Calculations on Al₆PAs₅ (#115) with GGA-PBEsol yield a formation energy of -0.45 eV per atom.